DFT results

At the r2SCAN+rVV10 level, amorphous 43.9In₂O₃–28.8MgO–27.3ZnO (mol%) (remark: a learned potential made the glass) shows a κ_min (Cahill-Pohl, 300 K) of 0.94 W/(m·K), a Cahill minimum lattice thermal conductivity κ_min at high temperature of 1.1 W/(m·K), a longitudinal sound velocity of 5.21 km s⁻¹ and a shear-wave velocity V_S of 2.63 km s⁻¹.

According to DFT (r2SCAN), amorphous W₆₄Nb₃₆ alloy (remark: a learned potential made the glass; some cells are partly ordered; this method failed its lab check) has a combined electronic and vibrational thermal conductivity at 600 K of 12.7 W/(m·K).

According to r2SCAN+rVV10, amorphous B38C31N20H11 at 3.148 g/cm³ (remark: a learned potential made the glass; the glass is under strong stress; this method failed its lab check; its conductivities tend to be low) has a thermal conductivity (Allen-Feldman, 100 K) of 0.474 W/(m·K), a thermal conductivity (Allen-Feldman, 150 K) of 0.926 W/(m·K), a thermal conductivity (Allen-Feldman, 200 K) of 1.38 W/(m·K), a thermal conductivity (Allen-Feldman, 250 K) of 1.79 W/(m·K), a thermal conductivity (Allen-Feldman, 400 K) of 2.66 W/(m·K) and a thermal conductivity (Allen-Feldman, 500 K) of 3.00 W/(m·K).

According to r2SCAN with HSE06's shift, a-Si₀.₉₅Y₀.₀₅O₀.₂₆₇N₁.₁₃₉ (remark: a learned potential made the glass) has a computed band gap energy by the Tauc method of 4.570 eV and a real part of the refractive index at 633 nm of 1.980.

According to r2SCAN+rVV10, amorphous 57.8HfO₂–35.3ZrO₂–7Al₂O₃ (mol%) (remark: a learned potential made the glass; this method failed its lab check; its conductivities tend to be low) has an Allen–Feldman thermal conductivity κ_AF at 300 K of 0.893 W/(m·K) and a coefficient of thermal diffusivity at 300 K of 0.349 mm²/s.

According to r2SCAN+rVV10, amorphous 52.6HfO₂–42.1SiO₂–5.3Nb₂O₅ (mol%) (remark: a learned potential made the glass; this method failed its lab check; its conductivities tend to be low) has a thermal conductivity (Allen-Feldman, 600 K) of 0.796 W/(m·K).

According to r2SCAN+rVV10, a-Sb₃₆Ge₃₀Te₃₄ (remark: a learned potential made the glass) has a harmonic c_V at 500 K of 0.226 J/(g K) and a harmonic c_V at 600 K of 0.227 J/(g K).

At the r2SCAN+rVV10 level, amorphous 46In₂O₃–33.6SnO₂–11.7SiO₂–8.8WO₃ (mol%) (remark: a learned potential made the glass) shows a κ_min (Cahill-Pohl, 300 K) of 0.87 W/(m·K), a Cahill minimum lattice thermal conductivity κ_min at high temperature of 0.97 W/(m·K), a longitudinal sound velocity of 4.82 km s⁻¹ and a shear-wave velocity V_S of 2.45 km s⁻¹.